LaAs (F-43m); DFT-PBE; bulk modulus 42 GPa [measured: LaAs (Fm-3m): bulk modulus = 92 GPa]
InP3O9 (Cc), -1.5% biaxial strain in the (001) plane; PET-OMAD-S+D3(BJ) (machine-learned potential); energy relative to the unstrained cell 2.167 meV/atom; mean in-plane stress, positive in tension -1.792 GPa
AgAlSSe (R3m), (0001) biaxial strain, ε = +3%; HSEsol; calculated smallest direct gap 0.163 eV
VCuBr₂F (P2/m); DFT-PBEsol; volume 19.6 Å³ per atom